Computed values

| crystal | space group | system | theory | remark | result | lab value |
|---|---|---|---|---|---|---|
| monoclinic Ag1 Au5 | P2/m | (001) plane strained biaxially by +1.2% | PBEsol | - | average DOS within approximately ±0.2 eV of the Fermi level 0.250 states/eV per atom; mean in-plane stress σ∥ (positive = tensile) 2.952 GPa | - |
| orthorhombic As1 In1 Pt2 | Pmn21 | - | rev-vdW-DF2 | - | average DOS within approximately ±0.2 eV of the Fermi level 0.314 states/eV per atom | - |
| Au3Ag2 | P4/mmm | - | SCAN | - | average DOS within approximately ±0.2 eV of the Fermi level 0.258 states/eV per atom | - |
| Ru | - | at 7.5 GPa | AM05 | - | average DOS within approximately ±0.2 eV of the Fermi level 0.768 states/eV per atom; mean magnitude of the group velocity on the Fermi surface 6.763 10⁵ m/s | - |
| cubic ZrN | - | - | PBEsol | - | average DOS within approximately ±0.2 eV of the Fermi level 0.324 states/eV per atom; mean magnitude of the group velocity on the Fermi surface 10.41 10⁵ m/s | - |
| Cd2ZrSnO6 | P4/mmm | - | PBEsol | doubtful | average DOS within approximately ±0.2 eV of the Fermi level 0.062 states/eV per atom | - |
| trigonal Bi1 Nb2 S4 Sb1 | P-3m1 | at the lattice parameters of BiNb2AsS4 | SCAN | doubtful | average DOS within approximately ±0.2 eV of the Fermi level 0.188 states/eV per atom | - |
| Ge3C | P3m1 | +4.5% shear strain between [1-100] and [0001] | r²SCAN+D3(BJ) | - | average DOS within approximately ±0.2 eV of the Fermi level 0.143 states/eV per atom | - |
| Ca6BiSiN2 | Fm-3m | - | r2SCAN | - | average DOS within approximately ±0.2 eV of the Fermi level 0.487 states/eV per atom | - |
| monoclinic N5 Nb2 Ta3 | Cm | - | SCAN | - | average DOS within approximately ±0.2 eV of the Fermi level 0.044 states/eV per atom | - |
| bcc Fe | Im-3m | - | WC | - | average DOS within approximately ±0.2 eV of the Fermi level 0.949 states/eV per atom; mean magnitude of the group velocity on the Fermi surface 4.210 10⁵ m/s; spin polarization near the Fermi level 43.26 %; largest on-site spin moment 2.109 μB | ordered moment = 2.2 μB (for Fe, polarized neutron diffraction) |
| orthorhombic As5 Ta3 | Pmmm | - | LAK | - | average DOS within approximately ±0.2 eV of the Fermi level 0.511 states/eV per atom | - |
| tetragonal La2 Ni1 O6 Sn1 | P4/mmm | - | PBEsol | - | average DOS within approximately ±0.2 eV of the Fermi level 0.150 states/eV per atom; spin polarization near the Fermi level 4.20 % | - |
| Fe4Co3Pt | Cmmm | +1% uniaxial strain along [010] | PBEsol | - | average DOS within approximately ±0.2 eV of the Fermi level 0.890 states/eV per atom; spin polarization near the Fermi level -60.20 %; largest on-site spin moment 2.727 μB; E(ε) − E(0) 0.524 meV per atom; uniaxial stress (+ tensile, − compressive) 1.283 GPa | - |
| cubic Ir1 Sn2 | Fm-3m | - | LDA | - | average DOS within approximately ±0.2 eV of the Fermi level 0.428 states/eV per atom; mean magnitude of the group velocity on the Fermi surface 7.688 10⁵ m/s | - |
| tetragonal As1 Ce1 S1 | P4/nmm | - | r2SCAN | doubtful: the cells may be in different spin or electronic states, so their differences needn't come from the stated change | average DOS within approximately ±0.2 eV of the Fermi level 1.653 states/eV per atom; spin polarization near the Fermi level 85.92 %; largest on-site spin moment 0.711 μB | - |